Computed values

[r2SCAN+rVV10] otherwise H-covered Si(110), band of the wag of BH2 bonded to Si (one mode per cell) at the reacting site after the step BH3(g) → BH2* + H* (at two bonded surface atoms (bare Si and bare Si)), 1.3 nm² cell (remark: the product may have lower forms): harmonic vibrational frequency = 872 cm⁻¹, harmonic frequency ω of the deuterated analog (D for H) = 691 cm⁻¹
[DFT-r2SCAN] alpha-quartz SiO2 (space group P3221), Al on Si's site next to C on O's site, charge +1, C1 symmetry, local vibrational mode: the only one, mainly a stretch of O-C (remark: its lab check passed, but had no case like this): harmonic frequency = 1450 cm⁻¹, ω_harm (¹²C → ¹³C at the defect's C) = 1417 cm⁻¹, harmonic wavenumber after ¹⁶O → ¹⁸O isotopic substitution of one oxygen atom 1.29 Å from the defect's carbon = 1419 cm⁻¹